First-principles data

| compound | case | method | remark | energy change on moving a substitutional solute atom from bulk Al3Sc to the TiN fracture surface [eV] |
|---|---|---|---|---|
| S substituting for Al at the coincidence interface of Al3Sc(111) with Ti-terminated TiN(111) | one solute atom per 0.87 nm², matched at 1:4 surface cells, rotated by 0°, TiN strained by -3.4% and -3.4% | r²SCAN | not checked against measurements; an idealized interface, with no sites tried inside the TiN; the conductor would break within itself first | -3.11 |